First-principles data

The (001) facet of NbVB [#139] (19.5 Å thick film) was studied in rVV10+SOC, where its near-Fermi-level density of states (DOS, window half-width ≈ 0.2 eV) equals 0.714 states/eV per atom.
The (10-11) facet of CoNi2Al2 [#166] (9.1 Å thick film) was studied in DFT-r2SCAN, where its near-Fermi-level density of states (DOS, window half-width ≈ 0.2 eV) equals 0.683 states/eV per atom, its degree of spin polarisation around EF equals -34.96 % and its max. atomic spin moment ms equals 1.307 μ_B.
Within DFT-r2SCAN, Hf2Se3 [#15] is found to have a near-Fermi-level density of states (DOS, window half-width ≈ 0.2 eV) of 0.428 states/eV per atom.
The (101) surface of RhPd5 [P4/mmm] (10.6 Å film) was studied in MS-B86bl (remark: doubtful), where its near-Fermi-level density of states (DOS, window half-width ≈ 0.2 eV) equals 1.955 states/eV per atom.
Au5Cu4Ge [#123] was studied in SOGGA, where its near-Fermi-level density of states (DOS, window half-width ≈ 0.2 eV) equals 0.292 states/eV per atom.
The (100) facet of Ni3Sn2Sb [#63] (17.7 Å thick film) was studied in HISS, where its near-Fermi-level density of states (DOS, window half-width ≈ 0.2 eV) equals 0.374 states/eV per atom.
The (100) facet of Ti2NbAl5 [#139] (3.9 Å thick film) was studied in DFT-PBEsol, where its near-Fermi-level density of states (DOS, window half-width ≈ 0.2 eV) equals 1.378 states/eV per atom.
HfV3In2C2 [#156] was studied in DFT-r2SCAN, where its near-Fermi-level density of states (DOS, window half-width ≈ 0.2 eV) equals 0.644 states/eV per atom.
The (010) facet of Sr2CaGa2Ge2 [#71] (11.6 Å thick film) was studied in r2SCAN-L, where its near-Fermi-level density of states (DOS, window half-width ≈ 0.2 eV) equals 0.365 states/eV per atom.
Within DFT (LDA), a 2D sheet of Co2NiTe6 [#162] (2L) is found to have a near-Fermi-level density of states (DOS, window half-width ≈ 0.2 eV) of 0.465 states/eV per atom.
A (10-10)-oriented slab of ScRuIn (ca. 11 Å thick, in the ordered crystal's own setting, outermost In sites occupied by Si) was studied in DFT-PBEsol, where its near-Fermi-level density of states (DOS, window half-width ≈ 0.2 eV) equals 0.673 states/eV per atom.
The (110) facet of Ti2MoAu [#225] (6.7 Å thick film) was studied in optB88-vdW, where its near-Fermi-level density of states (DOS, window half-width ≈ 0.2 eV) equals 1.017 states/eV per atom.
Within r2SCAN+SOC, the (11-20) facet of La3P2S [#164] (8.4 Å thick film) is found to have a near-Fermi-level density of states (DOS, window half-width ≈ 0.2 eV) of 0.438 states/eV per atom.
The (100) facet of Ca2MgPt2 [#71] (6.4 Å thick film) was studied in DFT-r2SCAN, where its near-Fermi-level density of states (DOS, window half-width ≈ 0.2 eV) equals 0.434 states/eV per atom.
The (101) facet of Nb3Pd2 [#139] (5.5 Å thick film) was studied in HISS, where its near-Fermi-level density of states (DOS, window half-width ≈ 0.2 eV) equals 0.593 states/eV per atom.
Within DFT-PBEsol, the (110) facet of WMo2Cr [#123] (4.3 Å thick film) is found to have a near-Fermi-level density of states (DOS, window half-width ≈ 0.2 eV) of 1.076 states/eV per atom.
Within DFT-PBEsol, the (11-20) facet of CaMgAu4In2 [#166] (9.5 Å thick film) is found to have a near-Fermi-level density of states (DOS, window half-width ≈ 0.2 eV) of 0.335 states/eV per atom.
Within DFT-HSE06, MgPdAuZn [F-43m] is found to have a near-Fermi-level density of states (DOS, window half-width ≈ 0.2 eV) of 0.265 states/eV per atom and a Fermi-surface average of vF of 13.24 10⁵ m/s.
A 2D sheet of RuI3 [#162] (2L) was studied in r2SCAN+D3(BJ), where its near-Fermi-level density of states (DOS, window half-width ≈ 0.2 eV) equals 0.737 states/eV per atom, its degree of spin polarisation around EF equals -85.77 % and its max. atomic spin moment ms equals 0.661 μ_B.
The (10-11) facet of Ir3Cu2 [#166] (4.6 Å thick film) was studied in r2SCAN+SOC (remark: doubtful: the cells may differ in a second way, such as a distortion that only some of them made, so their differences needn't come from the stated change), where its near-Fermi-level density of states (DOS, window half-width ≈ 0.2 eV) equals 1.200 states/eV per atom.
The (10-10) facet of RhPd [#164] (9.4 Å thick film) was studied in r2SCAN+SOC, where its near-Fermi-level density of states (DOS, window half-width ≈ 0.2 eV) equals 1.676 states/eV per atom.
Within DFT (LDA), a (110)-oriented slab of Ta3W (~9 Å thick) is found to have a near-Fermi-level density of states (DOS, window half-width ≈ 0.2 eV) of 0.991 states/eV per atom.
The (100) facet of LaPd6Te2 [#107] (6.2 Å thick film) was studied in DFT-HSE06, where its near-Fermi-level density of states (DOS, window half-width ≈ 0.2 eV) equals 0.412 states/eV per atom.
Within BEEF-vdW, the (11-20) facet of Hf2ZrNbN3 [#160] (6.3 Å thick film) is found to have a near-Fermi-level density of states (DOS, window half-width ≈ 0.2 eV) of 0.589 states/eV per atom.